Simulation summary

Crystal & Symmetry & Functional & Colour CIELAB (L*) & Colour CIELAB (a*) & Colour CIELAB (b*) & Colour CIELAB (C*) \\
\hline
tetragonal La$_{2}$TiRh$_{4}$As$_{3}$ & P-4m2, tetragonal & DFT-r2SCAN & 74 & 0.00 & 0.00 & 0.00 \\
Pd4Au3In4 & Immm & DFT-r2SCAN & 83 & 0.00 & 10 & 10 \\
rhombohedral V$_{2}$W$_{3}$Cr$_{2}$ & R-3m, rhombohedral & DFT-r2SCAN & 81 & 0.00 & 1 & 2 \\
Y3Pd2Zn9 & Immm & DFT-r2SCAN & 83 & 4 & 7 & 8 \\
orthorhombic Sc$_{3}$PtN & Pnma, orthorhombic & DFT-r2SCAN & 64 & 1 & -1 & 1 \\
tetragonal Sr$_{2}$MgGa$_{3}$Sn$_{4}$ & P-4m2, tetragonal & DFT-r2SCAN & 82 & -2 & 0.00 & 2 \\
hexagonal Rh$_{2}$Sn$_{3}$ & P6$_{3}$/mmc, hexagonal & DFT-r2SCAN & 75 & -1 & -5 & 5 \\
hexagonal BaCuBi & P-6m2, hexagonal & r²SCAN+rVV10 & 72 & 8 & 11 & 13 \\
orthorhombic Ba$_{2}$PdSi$_{3}$ & Fmmm, orthorhombic & DFT-r2SCAN & 62 & 8 & -8 & 11 \\
hexagonal ScNiAs & P6$_{3}$mc, hexagonal & DFT-r2SCAN & 76 & -3 & 3 & 4 \\
orthorhombic Pt$_{5}$Cu$_{2}$Sn & Pbam, orthorhombic & DFT-r2SCAN & 85 & 0.00 & 6 & 7 \\
Dy5Ge3B & P63/mcm & DFT-r2SCAN & 73 & -1 & 2 & 2 \\
tetragonal LaCu$_{2}$Al$_{2}$ & I4/mmm, tetragonal & DFT-r2SCAN & 79 & -3 & -1 & 3 \\
tetragonal TiTaSn$_{4}$ & I4/mcm, tetragonal & DFT-r2SCAN & 75 & 1 & 0.00 & 1 \\
MnNi5As & P4/mmm & DFT-r2SCAN & 82 & 2 & 2 & 3 \\
cubic dinickel boride (Ni$_{2}$B) & Fm-3m, cubic & DFT-r2SCAN & 80 & 4 & 11 & 12 \\
tetragonal Zr$_{4}$SiAs & P4/mcc, tetragonal & DFT-r2SCAN & 77 & 3 & 3 & 5 \\
hexagonal Ti$_{4}$ZnGeN$_{2}$ & P-6m2, hexagonal & DFT-r2SCAN & 77 & -1 & 3 & 3 \\
tetragonal Y$_{2}$RuGa & P4/mmm, tetragonal & DFT-r2SCAN & 74 & 1 & -1 & 2 \\
monoclinic Ca$_{2}$Rh$_{2}$Al$_{3}$ & C2/m, monoclinic & DFT-r2SCAN & 75 & -1 & 0.00 & 1 \\
tetragonal LaY$_{5}$Cu$_{4}$ & P4/mmm, tetragonal & DFT-r2SCAN & 78 & 0.00 & 9 & 9 \\
orthorhombic TiTa$_{4}$W$_{3}$ & Pmmm, orthorhombic & DFT-r2SCAN & 75 & 2 & 1 & 3 \\
monoclinic CuAu$_{3}$GaAl & P2$_{1}$/m, monoclinic & DFT-r2SCAN & 87 & 1 & 4 & 4 \\
beta-niobium monohydride & - & DFT-r2SCAN & 78 & 0.00 & 3 & 3 \\
tetragonal MgCu$_{4}$Al$_{8}$ & I4/mmm, tetragonal & DFT-r2SCAN & 90 & -1 & -3 & 3 \\
tetragonal Ca$_{2}$BiF$_{2}$ & I4/mmm, tetragonal & DFT-r2SCAN & 84 & -15 & 57 & 60 \\
cubic Ta$_{6}$AlGe & Pm-3, cubic & DFT-r2SCAN & 80 & -3 & 2 & 3 \\
hexagonal GdNi$_{5}$ & P6/mmm, hexagonal & DFT-r2SCAN & 83 & 0.00 & 3 & 3 \\
hexagonal Mg$_{4}$Pd$_{2}$GeSi & P-6m2, hexagonal & DFT-r2SCAN & 79 & -2 & 4 & 5 \\
rhombohedral Y$_{8}$Si$_{3}$AsTe$_{3}$ & R-3m, rhombohedral & r²SCAN+rVV10 & 66 & 6 & 2 & 6 \\
Heusler Ru$_{2}$MnGe & - & DFT-r2SCAN & 78 & -1 & 0.00 & 1 \\
Pd12Bi3Te & P4/mmm & DFT-r2SCAN & 84 & 0.00 & 2 & 2 \\